With optB86b-vdW, we obtain for Ba4Bi4I3 (I4/mmm) a formation energy of -1.19 eV per atom.